Calculated properties

| formula | space group | method | energy of formation [eV/atom] |
|---|---|---|---|
| orthorhombic Mg<sub>2</sub>Co<sub>3</sub>Ni<sub>3</sub>C<sub>2</sub> | Pmmm, orthorhombic | GGA-PBEsol | -0.2 |
| monoclinic SbTaCl<sub>8</sub> | P2, monoclinic | PET-OMAD-S+D3(BJ) (machine-learned potential) | -1.2 |
| tetragonal CsGaCuAs<sub>2</sub> | P-4m2, tetragonal | LDA | -0.2 |
| monoclinic Ti<sub>2</sub>InCN<sub>2</sub> | Cm, monoclinic | PET-OMat-S (machine-learned potential) | -0.6 |